Calculated properties

BaAlSbS4 [P21/m] by r²SCAN+rVV10 → hole mass (at 2° from [101]) 1.1 m_e, hole mass (along b) 2.4 m_e, hole mass (at 9° from [10−1]) 5.6 m_e
Y3Cu2Au [P4/mmm] by r²SCAN → theoretical band gap with spin-orbit coupling 0.00 eV